Computed values

compound & symmetry & system & functional & E_vac − E_VBM [eV] \\
\hline
Li2TeI6 & R-3 & sheet, 1 layer & HSE06+D3 & 6.90 \\